Computed values

crystal; symmetry; case; theory; lowest optical phonon at the zone centre (negative if imaginary) [cm⁻¹]
trigonal TaGaN2; No. 156; -; MACE-MPA-0 (machine-learned potential); 104.2
zinc monoselenide; -; +0.8% biaxial strain in the (001) plane; GGA-PBE; 205.6